r2SCAN run on zinc-blende GeSi in F-43m, Au on Si's site, ordered model, charge -1 (remark: rough, as its electronic state depends on the k-points; sensitive to a small gap between the defect's levels) finished: stretching force constant between Au and Ge (the 3 nearest Ge) = 6.9 eV/Å², stretching force constant between Au and Ge (the 4th nearest Ge) = 6.0 eV/Å²